Computed values

[r2SCAN] Na3TiCl6 (Pmma): formation energy per atom = -2.00 eV/atom